DFT results

perovskite SrTiO3 with 5 Sn for Ti in 8 formula units, one quasi-random cell, stress-free | r2SCAN+rVV10 (remark: not checked against measurements) | energy relative to 0.375 perovskite SrTiO3 + 0.625 perovskite SrSnO3: 30.5 meV per formula unit